When tetragonal V5CuOs4 (P4/mmm) (keeping the V5CuFe4 lattice) is calculated with DFT (PBEsol), the mean nearest-neighbour (NN) spacing is 2.465 angstrom and the mean bond length between the Os site and its 13 nearest neighbours is 2.611 angstrom.
When trigonal BaLaO6I (P312) (keeping the BaLuO6I lattice) is calculated with DFT (PBEsol), the mean nearest-neighbour (NN) spacing is 2.012 angstrom and the mean bond length between the La site and its 6 nearest neighbours is 2.333 angstrom.
We ran DFT (PBEsol) on monoclinic PdAg (P21/m) (keeping the AuAg lattice) and found that its mean nearest-neighbour (NN) spacing is 2.835 angstrom and its mean bond length between the Pd site and its 12 nearest neighbours is 2.874 angstrom.
When tetragonal Ga3PAs2 (I-4m2) (keeping the In3PAs2 lattice) is calculated with r2SCAN meta-GGA, the mean nearest-neighbour (NN) spacing is 2.607 angstrom and the mean bond length between the Ga site and its 4 nearest neighbours is 2.616 angstrom.